* W4AlSe8 [F-43m], Cl substituting for Se (4-fold site), 1 in 16: DFT-HSE06 DOS within ~0.4 eV of E_F 0.240 states/eV per atom